Simulation summary

crystal	system	method	shortest bond from adsorbate N to surface W [Å]
atomic N/W(110), clean surface	0.88/nm² coverage	rev-vdW-DF2	1.96